DFT results

trigonal PdCaSeO₆(11-20) surface in P312, #149, film thickness 5.0 Å by DFT-HSE06 => E_surf 1.17 J m-2
monoclinic Sn₃Co₂Y₃(010) surface in C2/m, #12, film thickness 6.5 Å by DFT-PBEsol => E_surf 1.57 J m-2
trigonal TlRbS(11-20) surface in P3m1, #156, film thickness 6.4 Å by DFT-PBEsol => E_surf 0.25 J m-2
tetragonal ZnIr₃Fe₂(110) surface in P4/mmm, #123, film thickness 3.8 Å by DFT-r2SCAN (remark: doubtful: it includes the strain energy of another functional's geometry) => E_surf 2.52 J m-2
orthorhombic WYO₄(010) surface in Cmmm, #65, film thickness 10.3 Å by DFT-HSE06 (remark: doubtful: it includes the strain energy of another functional's geometry) => E_surf 0.61 J m-2
tetragonal Ag₈Ge(100) surface in I4/mmm, #139, film thickness 4.3 Å by r²SCAN+SOC (remark: doubtful: it includes the strain energy of another functional's geometry) => E_surf 1.07 J m-2
marcasite-type nickel diselenide(001) surface, film thickness 9.1 Å by DFT (LDA) (remark: doubtful: it includes the strain energy of another functional's geometry) => E_surf 0.74 J m-2
tetragonal Al₂Co₃Nb(110) surface in P4/mmm, #123, film thickness 7.8 Å by DFT-PBEsol => E_surf 2.60 J m-2
CsSnFBr2 in P21/m, (010) surface, 6.6 Å film by vdW-DF3-opt1 (remark: doubtful: it includes the strain energy of another functional's geometry) => E_surf 0.31 J m-2
tetragonal PdPtZr₆(100) surface in I4/mmm, #139, film thickness 4.7 Å by HSE12s (remark: doubtful: it includes the strain energy of another functional's geometry) => E_surf 1.57 J m-2
tetragonal BiInPd₂Ti₂(110) surface in I-42d, #122, film thickness 4.4 Å by DFT-PBEsol => E_surf 1.40 J m-2
tetragonal Pt₂YMg(110) surface in P4/mmm, #123, film thickness 7.3 Å by DFT-r2SCAN => E_surf 1.11 J m-2
rhombohedral Ni₇Mo₆(10-11) surface in R-3m, #166, film thickness 12.1 Å by PET-OMat-S (machine-learned potential) => E_surf 2.71 J m-2
YWN3 in Ama2, (100) surface, 3.7 Å film by TM (remark: doubtful: it includes the strain energy of another functional's geometry) => E_surf 1.34 J m-2
cubic ZnAu₂Mn(110) surface in Fm-3m, #225, film thickness 8.9 Å by WC (remark: doubtful: it includes the strain energy of another functional's geometry) => E_surf 1.20 J m-2
orthorhombic ordered Cd₀.₅Zn₀.₅O(100) surface in Pna2₁, #33, film thickness 8.8 Å by r²SCAN+rVV10 => E_surf 1.12 J m-2